Al₂CoFe (P4/mmm, #123), P4/mmm order with 33% unlike pairs
functional: PBEsol
magnetic moment: 0.14 μB per atom

MnSnTe₄Tl₂ (I-42m, #121), -2% biaxial strain in the (001) plane
functional: BLYP
magnetic moment: 0.00 μB per atom

CrCsTe₂ (R3m, #160), at 2 GPa
functional: HSE06
magnetic moment: 0.75 μB per atom

CoNbSe₂ (P-4m2, #115)
functional: rVV10+SOC
magnetic moment: 0.10 μB per atom

C₈Cr₃Hf₂Ta₃ (P2/m, #10), +4.5% uniaxial strain along [001], other dimensions held
functional: HISS
magnetic moment: 0.51 μB per atom

CoIn₃Ni₂ (P-3m1, #164)
functional: HSE06
magnetic moment: 0.33 μB per atom

Mn₁₂Sn₅ (R32, #155), on the lattice of Mn12Ge5
functional: PBEsol
magnetic moment: 0.85 μB per atom

Cu₂MnRh₅ (I4/mmm, #139)
functional: r²SCAN
magnetic moment: 0.32 μB per atom

C₂CaCoCr (I-4m2, #119), spins up-up-down
functional: r²SCAN
remark: doubtful
magnetic moment: 0.10 μB per atom

RuTi₃ (Fm-3m, #225)
functional: LDA
magnetic moment: 0.00 μB per atom

FeCo2PtN (P4/mmm), at 3 GPa
functional: LDA
magnetic moment: 1.14 μB per atom

Pt₃Se₅Te₃V (P3m1, #156)
functional: rVV10
magnetic moment: 0.13 μB per atom